K$_3$LaU$_2$Te$_6$ [No. 12] by HSE -> calculated band gap 1.4 eV
CaZrNi$_2$As$_2$ [No. 194] by HSE -> calculated band gap 0.0 eV
CrGe$_2$F$_6$ [No. 15] by HSE -> calculated band gap 3.6 eV
LiBiMgO$_4$ [No. 74] by HSE -> calculated band gap 2.6 eV